DFT results

formula  space group  method  result
thallium manganese chloride Tl4MnCl6  P4/mnc, No. 128  r2SCAN+U+rVV10  Tl 6s PDOS per atom integrated over occupied states 1.9; DOS-weighted average of E − E_VBM over occupied Tl 6s states -3.24 eV; Tl 6p PDOS per atom integrated over occupied states 0.8; Mn 3d PDOS per atom integrated over occupied states 5.2; DOS-weighted average of E − E_VBM over occupied Mn 3d states -2.80 eV; Cl 3p PDOS per atom integrated over occupied states 5.5
gallium molybdenum fluoride GaMoF6  R-3, No. 148  r2SCAN+U  F 2p PDOS per atom integrated over occupied states 5.6; DOS-weighted average of E − E_VBM over occupied F 2p states -4.27 eV
TbCd2 intermetallic  P6/mmm, No. 191  r²SCAN  Tb 5d PDOS per atom integrated over occupied states 2.6; centre of gravity of the occupied Tb 5d states with respect to the Fermi energy -1.72 eV; Cd 4d PDOS per atom integrated over occupied states 9.9; centre of gravity of the occupied Cd 4d states with respect to the Fermi energy -9.03 eV
rubidium sodium europium fluoride Rb2NaEuF6  I4/m, No. 87  r²SCAN  F 2p PDOS per atom integrated over occupied states 5.7; DOS-weighted average of E − E_VBM over occupied F 2p states -2.68 eV
CeMg intermetallic  P4/mmm, No. 123  r²SCAN  Ce 5d PDOS per atom integrated over occupied states 2.7; centre of gravity of the occupied Ce 5d states with respect to the Fermi energy -1.12 eV; Ce 4f PDOS per atom integrated over occupied states 1.1; centre of gravity of the occupied Ce 4f states with respect to the Fermi energy -0.47 eV
Rb3YAc2Se6  C2/m  r2SCAN+rVV10  Se 4p PDOS per atom integrated over occupied states 4.8; DOS-weighted average of E − E_VBM over occupied Se 4p states -1.05 eV
Na5LiNi2C2O14P2  Pm, No. 6  r2SCAN+U  O 2p PDOS per atom integrated over occupied states 5.0; DOS-weighted average of E − E_VBM over occupied O 2p states -3.06 eV
FeTe6O13  P-1, No. 2  r2SCAN+U  O 2p PDOS per atom integrated over occupied states 4.9; DOS-weighted average of E − E_VBM over occupied O 2p states -4.19 eV
TiAgSn intermetallic  P63/mmc, No. 194  r²SCAN  Ti 3d PDOS per atom integrated over occupied states 3.0; centre of gravity of the occupied Ti 3d states with respect to the Fermi energy -1.42 eV; Ag 4d PDOS per atom integrated over occupied states 9.7; centre of gravity of the occupied Ag 4d states with respect to the Fermi energy -5.89 eV; Sn 5s PDOS per atom integrated over occupied states 1.5; centre of gravity of the occupied Sn 5s states with respect to the Fermi energy -8.36 eV
Ba3AsI2  C2/m, No. 12  r2SCAN+rVV10  I 5p PDOS per atom integrated over occupied states 5.7; centre of gravity of the occupied I 5p states with respect to the Fermi energy -5.54 eV
TlAgCo2Br6  C2/c  r2SCAN+U+rVV10  Tl 6s PDOS per atom integrated over occupied states 2.0; DOS-weighted average of E − E_VBM over occupied Tl 6s states -3.65 eV; Tl 6p PDOS per atom integrated over occupied states 0.8; Ag 4d PDOS per atom integrated over occupied states 9.9; DOS-weighted average of E − E_VBM over occupied Ag 4d states -1.98 eV; Co 3d PDOS per atom integrated over occupied states 7.3
yttrium rhodium antimonide Y2RhSb  Amm2, No. 38  r²SCAN  Y 4d PDOS per atom integrated over occupied states 2.0; centre of gravity of the occupied Y 4d states with respect to the Fermi energy -1.98 eV; Rh 4d PDOS per atom integrated over occupied states 8.5; centre of gravity of the occupied Rh 4d states with respect to the Fermi energy -1.87 eV; Sb 5s PDOS per atom integrated over occupied states 1.5; centre of gravity of the occupied Sb 5s states with respect to the Fermi energy -9.75 eV
RuPtGa2 intermetallic  P4/mmm, No. 123  r²SCAN  Ru 4d PDOS per atom integrated over occupied states 7.5; centre of gravity of the occupied Ru 4d states with respect to the Fermi energy -2.72 eV; Pt 5d PDOS per atom integrated over occupied states 9.0; centre of gravity of the occupied Pt 5d states with respect to the Fermi energy -4.39 eV; Ga 4s PDOS per atom integrated over occupied states 1.0; centre of gravity of the occupied Ga 4s states with respect to the Fermi energy -8.30 eV
Ag6Zn5Ga intermetallic  Cmmm, No. 65  r²SCAN  Ag 4d PDOS per atom integrated over occupied states 9.8; centre of gravity of the occupied Ag 4d states with respect to the Fermi energy -5.51 eV; Zn 3d PDOS per atom integrated over occupied states 10; centre of gravity of the occupied Zn 3d states with respect to the Fermi energy -7.92 eV; Ga 4s PDOS per atom integrated over occupied states 1.5; centre of gravity of the occupied Ga 4s states with respect to the Fermi energy -6.81 eV
niobium nickel nitride Nb3NiN  Cmcm, No. 63  r²SCAN  Nb 4d PDOS per atom integrated over occupied states 4.0; centre of gravity of the occupied Nb 4d states with respect to the Fermi energy -2.67 eV; Ni 3d PDOS per atom integrated over occupied states 8.7; centre of gravity of the occupied Ni 3d states with respect to the Fermi energy -2.53 eV; N 2p PDOS per atom integrated over occupied states 4.0; centre of gravity of the occupied N 2p states with respect to the Fermi energy -6.06 eV
HfZr2Pt2 intermetallic  P4/mbm, No. 127  r²SCAN  Hf 5d PDOS per atom integrated over occupied states 2.9; centre of gravity of the occupied Hf 5d states with respect to the Fermi energy -1.89 eV; Zr 4d PDOS per atom integrated over occupied states 3.0; centre of gravity of the occupied Zr 4d states with respect to the Fermi energy -2.52 eV; Pt 5d PDOS per atom integrated over occupied states 8.8; centre of gravity of the occupied Pt 5d states with respect to the Fermi energy -4.10 eV
α-Cu7PSe6  -  r²SCAN  Cu 3d PDOS per atom integrated over occupied states 9.8; DOS-weighted average of E − E_VBM over occupied Cu 3d states -2.11 eV; P 3p PDOS per atom integrated over occupied states 3.0; Se 4p PDOS per atom integrated over occupied states 4.7; DOS-weighted average of E − E_VBM over occupied Se 4p states -4.07 eV
La2Cu2Ag  Cmmm  r²SCAN  La 5d PDOS per atom integrated over occupied states 2.4; centre of gravity of the occupied La 5d states with respect to the Fermi energy -2.00 eV; La 4f PDOS per atom integrated over occupied states 0.2; centre of gravity of the occupied La 4f states with respect to the Fermi energy -1.77 eV; Cu 3d PDOS per atom integrated over occupied states 9.7; centre of gravity of the occupied Cu 3d states with respect to the Fermi energy -3.33 eV
Ba8As5I  I-4  r2SCAN+rVV10  I 5p PDOS per atom integrated over occupied states 5.7; DOS-weighted average of E − E_VBM over occupied I 5p states -4.38 eV
rubidium scandium zirconium telluride Rb2Sc2ZrTe6  C2/m, No. 12  r2SCAN+rVV10  Te 5p PDOS per atom integrated over occupied states 4.7; DOS-weighted average of E − E_VBM over occupied Te 5p states -2.33 eV
Hf4SnPN2  P-6m2  r²SCAN  P 3p PDOS per atom integrated over occupied states 3.7; centre of gravity of the occupied P 3p states with respect to the Fermi energy -3.94 eV; N 2p PDOS per atom integrated over occupied states 4.0; centre of gravity of the occupied N 2p states with respect to the Fermi energy -5.98 eV
cesium actinium uranium selenide Cs3AcU2Se6  C2/m, No. 12  r2SCAN+rVV10  U 5f PDOS per atom integrated over occupied states 3.2; DOS-weighted average of E − E_VBM over occupied U 5f states -0.28 eV; Se 4p PDOS per atom integrated over occupied states 4.8; DOS-weighted average of E − E_VBM over occupied Se 4p states -3.25 eV
lithium barium rhenium nitride Li3BaReN3  R-3, No. 148  r²SCAN  Ba 5p PDOS per atom integrated over occupied states 5.9; DOS-weighted average of E − E_VBM over occupied Ba 5p states -13.24 eV; Re 5d PDOS per atom integrated over occupied states 5.0; DOS-weighted average of E − E_VBM over occupied Re 5d states -4.59 eV; N 2p PDOS per atom integrated over occupied states 4.4; DOS-weighted average of E − E_VBM over occupied N 2p states -3.79 eV
LaIrP2  R-3m  r²SCAN  La 5d PDOS per atom integrated over occupied states 2.2; La 4f PDOS per atom integrated over occupied states 0.3; centre of gravity of the occupied La 4f states with respect to the Fermi energy -2.03 eV; Ir 5d PDOS per atom integrated over occupied states 7.9; centre of gravity of the occupied Ir 5d states with respect to the Fermi energy -3.71 eV; P 3p PDOS per atom integrated over occupied states 3.5
barium strontium indium chloride BaSrIn2Cl6  R3, No. 146  r2SCAN+rVV10  Ba 5p PDOS per atom integrated over occupied states 6.0; DOS-weighted average of E − E_VBM over occupied Ba 5p states -11.99 eV; In 5s PDOS per atom integrated over occupied states 1.9; DOS-weighted average of E − E_VBM over occupied In 5s states -2.12 eV; In 5p PDOS per atom integrated over occupied states 0.9; Cl 3p PDOS per atom integrated over occupied states 5.7
K3Mn2USe6  C2/m  r2SCAN+rVV10  K 3p PDOS per atom integrated over occupied states 6.0; DOS-weighted average of E − E_VBM over occupied K 3p states -14.17 eV; Mn 3d PDOS per atom integrated over occupied states 5.3; DOS-weighted average of E − E_VBM over occupied Mn 3d states -3.13 eV; U 6d PDOS per atom integrated over occupied states 2.6; U 5f PDOS per atom integrated over occupied states 2.8
barium manganese uranium oxide Ba2MnUO6  Fm-3m, No. 225  r2SCAN+U  U 5f PDOS per atom integrated over occupied states 2.5; DOS-weighted average of E − E_VBM over occupied U 5f states -3.13 eV; O 2p PDOS per atom integrated over occupied states 4.9; DOS-weighted average of E − E_VBM over occupied O 2p states -3.32 eV
Sr2Cu3AuGa4 intermetallic  P-4m2, No. 115  r²SCAN  Ga 4p PDOS per atom integrated over occupied states 2.6; centre of gravity of the occupied Ga 4p states with respect to the Fermi energy -2.50 eV
lanthanum rhodium zinc germanide La2RhZn3Ge4  P-4m2, No. 115  r²SCAN  La 5d PDOS per atom integrated over occupied states 2.3; centre of gravity of the occupied La 5d states with respect to the Fermi energy -2.76 eV; La 4f PDOS per atom integrated over occupied states 0.2; centre of gravity of the occupied La 4f states with respect to the Fermi energy -1.73 eV; Rh 4d PDOS per atom integrated over occupied states 8.5; centre of gravity of the occupied Rh 4d states with respect to the Fermi energy -2.28 eV
cesium lanthanum hafnium sulfide Cs3La3HfS8  R-3m, No. 166  r2SCAN+rVV10  Cs 5p PDOS per atom integrated over occupied states 6.0; DOS-weighted average of E − E_VBM over occupied Cs 5p states -7.58 eV; La 5d PDOS per atom integrated over occupied states 1.7; La 4f PDOS per atom integrated over occupied states 0.2; DOS-weighted average of E − E_VBM over occupied La 4f states -0.68 eV; Hf 5d PDOS per atom integrated over occupied states 2.5
Pb3Se2S  Immm, No. 71  r2SCAN+rVV10  Pb 6s PDOS per atom integrated over occupied states 1.9; DOS-weighted average of E − E_VBM over occupied Pb 6s states -7.56 eV; Pb 6p PDOS per atom integrated over occupied states 1.6; Se 4p PDOS per atom integrated over occupied states 4.6; DOS-weighted average of E − E_VBM over occupied Se 4p states -2.53 eV; S 3p PDOS per atom integrated over occupied states 4.7
Ba2Ni5Ga4 intermetallic  Fmmm, No. 69  r²SCAN  Ba 5p PDOS per atom integrated over occupied states 5.9; centre of gravity of the occupied Ba 5p states with respect to the Fermi energy -13.39 eV; Ni 3d PDOS per atom integrated over occupied states 8.9; centre of gravity of the occupied Ni 3d states with respect to the Fermi energy -1.77 eV; Ga 4s PDOS per atom integrated over occupied states 1.4; centre of gravity of the occupied Ga 4s states with respect to the Fermi energy -6.55 eV